We ran GGA-PBE on BaPbP in P-6m2 (on the lattice of SrPbP) and found that its D(E) averaged from about 0.2 eV below to about 0.2 eV above EF is 0.369 states/eV per atom and its average Fermi velocity is 5.978 10⁵ m/s.

When calcium trisulfide (CaS₃) in #25 is calculated with r2SCAN meta-GGA (remark: doubtful), the D(E) averaged from about 0.2 eV below to about 0.2 eV above EF is 0.140 states/eV per atom.

When BaSn₂PAs in #99 is calculated with DFT-LDA (remark: doubtful), the D(E) averaged from about 0.2 eV below to about 0.2 eV above EF is 0.428 states/eV per atom.

When GaBNAs in P3m1 (at 0.5 GPa) is calculated with DFT-LDA, the D(E) averaged from about 0.2 eV below to about 0.2 eV above EF is 0.201 states/eV per atom.

We ran optB88-vdW on Ba2TiVS6 in P-3m1 (+0.75% biaxial strain in the (0001) plane) (remark: doubtful) and found that its D(E) averaged from about 0.2 eV below to about 0.2 eV above EF is 0.290 states/eV per atom.

When TiTa in #65 is calculated with r2SCAN meta-GGA, the D(E) averaged from about 0.2 eV below to about 0.2 eV above EF is 1.676 states/eV per atom and the average Fermi velocity is 3.567 10⁵ m/s.

When LiAgSn₂ in #164 is calculated with revTPSS, the D(E) averaged from about 0.2 eV below to about 0.2 eV above EF is 0.380 states/eV per atom and the average Fermi velocity is 9.496 10⁵ m/s.

We ran revPBE on Sn₃CGe₂ in #156 and found that its D(E) averaged from about 0.2 eV below to about 0.2 eV above EF is 0.109 states/eV per atom.